{"compound": "AlAs3Ga5NP2", "space_group": "Cm, monoclinic", "method": "PET-MAD-S 1.6 (machine-learned potential)", "bulk modulus [GPa]": 81}
{"compound": "ordered Hf0.5Ti0.5O2(100) surface", "space_group": "P-42_1m, tetragonal", "system": "9.5 Å thick", "method": "DFT (PBE)", "mean distance to the nearest neighbour [Å]": 1.899, "distance between the film's outermost nuclei [Å]": 9.214, "shortest distance between two atoms [Å]": 1.813}
{"compound": "GeBiSbTe4", "space_group": "R3m", "method": "optB88-vdW", "remark": "doubtful: it includes the strain energy of another functional's geometry", "energy of formation [eV/atom]": -0.1}
{"compound": "GeRu(110) surface", "space_group": "Pm-3m, cubic", "system": "10.6 Å thick", "method": "DFT (PBEsol)", "surface energy [J/m2]": 1.5}